First-principles data

PBE gives a neutral O vacancy (next to 1 Nb and 2 Ru) in RuNbO4 [Cmmm] (24-atom cell, from the pure elements) (remark: doubtful: it includes the strain energy of another functional's geometry) a defect formation energy of 3.50 eV.
WC gives a neutral Al-on-In antisite defect (AlIn) (next to 4 P) in Al3In3P4As2 [Cm] (36-atom cell, from the pure elements) (remark: doubtful: it includes the strain energy of another functional's geometry) a defect formation energy of -0.86 eV.
SevenNet-l3i5 (machine-learned potential) predicts that a neutral Sn vacancy defect (VSn) in Sn2GeSiO8 [Cmmm] (24-atom cell, from the pure elements) has a defect formation energy of 9.57 eV.
PET-MAD-S 1.6 (machine-learned potential) predicts that a neutral Zr-on-Ti antisite defect (ZrTi) (next to 1 Hf, 3 Ti and 12 W) in W8Ti2ZrHf [P3m1] (36-atom cell, from the pure elements) has a defect formation energy of -0.32 eV.
PBEsol predicts that a neutral Mn vacancy (next to 1 As, 4 Cu and 4 Sb) in Cu2Mn2AsSb [P4mm] (24-atom cell, from the pure elements) (remark: not the ground state) has a defect formation energy of -0.86 eV.
PBEsol predicts that a neutral Al-on-P antisite defect (AlP) in Al2NP [R-3m] (28-atom cell, from the pure elements) has a defect formation energy of 0.84 eV.
rev-vdW-DF2 gives a neutral S-on-Mo antisite defect (SMo) (next to 6 Se) in molybdenum sulfide selenide [P-3m1] (36-atom cell, from the pure elements) a defect formation energy of 5.36 eV.
LDA gives a neutral N vacancy defect (VN) (site 2 of 4) in Ge2SiN4 [Cc] (28-atom cell, from the pure elements) (remark: doubtful: it includes the strain energy of another functional's geometry) a defect formation energy of 3.80 eV.
TPSS predicts that a neutral C interstitial in SnPtTe4 [P2/m] (24-atom cell, from the pure elements) (remark: doubtful: it includes the strain energy of another functional's geometry) has a defect formation energy of 3.70 eV.
PBEsol gives a neutral Ge vacancy defect (VGe) in MgGeSSe [R3m] (28-atom cell, from the pure elements) (remark: doubtful: it includes the strain energy of another functional's geometry) a defect formation energy of 0.98 eV.
PBE predicts that a neutral Sr vacancy defect (VSr) (4-fold site) in Hg2Sr3 [P4/mbm] (30-atom cell, Sr-rich) has a defect formation energy of 0.92 eV.
PBEsol gives a neutral Se-on-Hg antisite defect (SeHg) in ordered Cd0.75Hg0.25Se [R3m] (32-atom cell, from the pure elements) a defect formation energy of 1.68 eV.
r2SCAN gives a neutral C self-interstitial (C_{i}) in Ta2ZrC3 [Pmmm] (24-atom cell, from the pure elements) (remark: doubtful: it includes the strain energy of another functional's geometry) a defect formation energy of 4.46 eV.
PBE gives a neutral Cu vacancy defect (VCu) in infinite-layer CuCaO2 (32-atom cell, from the pure elements) (remark: doubtful: it includes the strain energy of another functional's geometry) a defect formation energy of 1.09 eV.
MACE-MPA-0 (machine-learned potential) predicts that a neutral P self-interstitial (P_{i}) in Mo2WTaP4 [Cm] (24-atom cell, from the pure elements) has a defect formation energy of 3.88 eV.
optB88-vdW predicts that a neutral Mo vacancy defect (VMo) (site 1 of 2) in molybdenum mononitride [P63/mmc] (under -0.8% of biaxial strain in the (0001) plane, 32-atom cell, Mo-rich) (remark: doubtful: it includes the strain energy of another functional's geometry) has a defect formation energy of 0.77 eV.
WC predicts that a neutral Zn vacancy defect (VZn) in ZnHgMg2O4 [Amm2] (32-atom cell, from the pure elements) (remark: doubtful: it includes the strain energy of another functional's geometry) has a defect formation energy of 6.24 eV.
PBE predicts that a neutral Ru-on-Mo antisite defect (RuMo) in RuMo [P-6m2] (under +1.6% of biaxial strain in the (0001) plane, 36-atom cell, Mo-rich) (remark: doubtful: it includes the strain energy of another functional's geometry) has a defect formation energy of -0.70 eV.
PBEsol gives a neutral Al vacancy defect (VAl) (4-fold site) in θ-aluminum oxide [C2/m] (30-atom cell, O-rich) a defect formation energy of 4.61 eV.
PET-OMat-S (machine-learned potential) gives a neutral H vacancy defect (VH) in rock salt rubidium hydride (32-atom cell, H-rich) a defect formation energy of 0.88 eV.
PBE predicts that a neutral Hf-on-Sn antisite in HfSnSe4 [P-3m1] (24-atom cell, from the pure elements) (remark: doubtful: it includes the strain energy of another functional's geometry) has a defect formation energy of -2.81 eV.
SevenNet-l3i5 (machine-learned potential) gives a neutral Si vacancy defect (VSi) (4-fold site) in NiFeSi4 [R-3m] (24-atom cell, from the pure elements) a defect formation energy of 1.73 eV.
SevenNet-l3i5 (machine-learned potential) gives a neutral Mg vacancy defect (VMg) (6-fold site) in magnesium phosphide [P-3m1] (30-atom cell, Mg-rich) a defect formation energy of 1.59 eV.
PW91 predicts that a neutral K vacancy defect (VK) in LaZnKH6 [P3m1] (54-atom cell, from the pure elements) (remark: doubtful: it includes the strain energy of another functional's geometry) has a defect formation energy of 1.76 eV.
r2SCAN+rVV10 predicts that a neutral O interstitial defect (O_{i}) in alpha-silicon nitride (28-atom cell, N-rich) (remark: doubtful: it includes the strain energy of another functional's geometry) has a defect formation energy of 1.26 eV.
PBE predicts that a neutral H interstitial defect (H_{i}) in BCT-zinc oxide (32-atom cell, Zn-rich) has a defect formation energy of 0.79 eV.
PBE gives a neutral Sn vacancy (next to 6 Se) in Sn2SSe [R-3m] (32-atom cell, from the pure elements) (remark: doubtful: it includes the strain energy of another functional's geometry) a defect formation energy of 0.54 eV.
r2SCAN+rVV10 gives a neutral Mo-on-Te antisite in Mo2S3Te [P3m1] (24-atom cell, from the pure elements) a defect formation energy of 3.49 eV.
rVV10 gives a neutral W vacancy in WCr2Si6 [C222] (36-atom cell, from the pure elements) (remark: doubtful: it includes the strain energy of another functional's geometry) a defect formation energy of 1.96 eV.
MACE-MPA-0 (machine-learned potential) gives a neutral Au vacancy (site 1 of 4) in Au3Ag [R-3m] (32-atom cell, Au-rich) a defect formation energy of 0.40 eV.
rev-vdW-DF2 predicts that a neutral Si-on-Sn antisite defect (SiSn) (site 1 of 2) in a sheet of ordered Sn0.75Si0.25S2 (24-atom cell, from the pure elements) (remark: doubtful: it includes the strain energy of another functional's geometry) has a defect formation energy of -0.76 eV.
r2SCAN predicts that a neutral N vacancy (next to 3 Hf and 3 Zr) in HfZr2N3 [P21/m] (24-atom cell, from the pure elements) (remark: doubtful: it includes the strain energy of another functional's geometry) has a defect formation energy of 3.83 eV.